When a B atom (bonded to 3 H, and to N of the surface) of intact adsorbed BH3 on NH2/NH-terminated β-Si3N4(0001) with 6.0 NH2 nm⁻² and 6.0 NH nm⁻² (coverage 0.67 per nm²) is calculated with r2SCAN+rVV10, the minimum bond distance r_min(B–H) is 1.21 angstrom, the largest bond length d(B–H) is 1.22 angstrom, the r(B_ads–N_surf) is 1.63 angstrom and the vertical position with respect to the top non-H surface atom prior to adsorption is 1.5 angstrom.
We ran r2SCAN+rVV10 on a B atom (in B2H6; bonded to 3 H, and to N and Ta of the surface) of reacted B2H6 (rearranged) on clean c-TaN(100) with a distorted structure (coverage 0.65 per nm²) (remark: the thin slab distorts; the surface is metastable, as it has a lower form; other products may be lower) and found that its minimum bond distance r_min(B–H) is 1.20 angstrom, its largest bond length d(B–H) is 1.33 angstrom, its r(B_ads–N_surf) is 1.50 angstrom, its r(B_ads–Ta_surf) is 2.58 angstrom and its vertical position with respect to the top non-H surface atom prior to adsorption is 1.6 angstrom.
When a B atom (in B2H5; bonded to 3 H and B, and to 2 Mo of the surface) of reacted B2H6 (split into B2H5 (on Mo) and H (on Mo)) on bare Mo(110) surface (coverage 0.89 per nm²) is calculated with r2SCAN+rVV10 (remark: other products may be lower), the minimum bond distance r_min(B–H) is 1.20 angstrom, the largest bond length d(B–H) is 1.40 angstrom, the interatomic distance between bonded B atoms is 1.82 angstrom, the length of the shortest bond from boron to surface molybdenum is 2.29 angstrom, the d_max(B–Mo_surf) is 2.46 angstrom and the vertical position with respect to the top non-H surface atom prior to adsorption is 2.0 angstrom.
When a B atom (bonded to 3 H, and to O of the surface) of intact adsorbed BH3 on α-cristobalite SiO2(101) surface with 4.9 single silanol groups per nm² (coverage 0.61 per nm²) is calculated with r2SCAN+rVV10, the minimum bond distance r_min(B–H) is 1.20 angstrom, the largest bond length d(B–H) is 1.22 angstrom, the r(B_ads–O_surf) is 1.65 angstrom and the vertical position with respect to the top non-H surface atom prior to adsorption is 1.3 angstrom.
We ran r2SCAN+rVV10 on a B atom (in B2H6; bonded to 4 H, and to Ti of the surface) of reacted B2H6 (rearranged) on clean (001) face of TiSi2 in the C54 structure (coverage 0.64 per nm²) (remark: the thin slab distorts; the surface is metastable, as it has a lower form; other products may be lower) and found that its minimum bond distance r_min(B–H) is 1.19 angstrom, its largest bond length d(B–H) is 1.32 angstrom, its r(B_ads–Ti_surf) is 2.49 angstrom and its vertical position with respect to the top non-H surface atom prior to adsorption is 2.5 angstrom.
We ran r2SCAN+rVV10 on a B atom (bonded to 4 H and B; one of 2 alike) of intact adsorbed B2H6 on hydroxylated monoclinic HfO2(-111) surface (2.3 terminal OH/nm², 2.3 bridging OH/nm²) (coverage 0.76 per nm²) (remark: at best metastable, as a reacted form is lower) and found that its minimum bond distance r_min(B–H) is 1.19 angstrom, its largest bond length d(B–H) is 1.33 angstrom, its interatomic distance between bonded B atoms is 1.73 angstrom and its vertical position with respect to the top non-H surface atom prior to adsorption is 1.7 angstrom.
We ran r2SCAN+rVV10 on a B atom (bonded to 3 H, and to O of the surface) of intact adsorbed BH3 on hydroxylated α-Al2O3(0001), with 15.3 bridging OH per nm² (coverage 0.73 per nm²) and found that its minimum bond distance r_min(B–H) is 1.21 angstrom, its largest bond length d(B–H) is 1.22 angstrom, its r(B_ads–O_surf) is 1.58 angstrom and its vertical position with respect to the top non-H surface atom prior to adsorption is 1.6 angstrom.
We ran r2SCAN+rVV10 on a B atom (in B2H5; bonded to 3 H and B, and to Si of the surface) of the adsorbed product of the step Si-H* + B2H6 → Si-B2H5* + H2 on H–Si(100)(2×1) with one Si–H bond per dimer atom (coverage 0.85 per nm²) (remark: the product may have lower forms) and found that its minimum bond distance r_min(B–H) is 1.19 angstrom, its largest bond length d(B–H) is 1.31 angstrom, its interatomic distance between bonded B atoms is 1.76 angstrom, its r(B_ads–Si_surf) is 2.02 angstrom and its vertical position with respect to the top non-H surface atom prior to adsorption is 1.9 angstrom.
When a B atom (in B2H5; bonded to 3 H and B, and to Si and Ni of the surface) of reacted B2H6 (split into B2H5 (on Ni and Si) and H (on Si)) on bare NiSi(010), in the setting Pnma, whose b is the shortest axis (coverage 0.89 per nm²) is calculated with r2SCAN+rVV10 (remark: the thin slab distorts; the surface is metastable, as it has a lower form; other products may be lower), the minimum bond distance r_min(B–H) is 1.27 angstrom, the largest bond length d(B–H) is 1.33 angstrom, the interatomic distance between bonded B atoms is 1.75 angstrom, the r(B_ads–Si_surf) is 1.98 angstrom, the r(B_ads–Ni_surf) is 2.21 angstrom and the vertical position with respect to the top non-H surface atom prior to adsorption is 1.9 angstrom.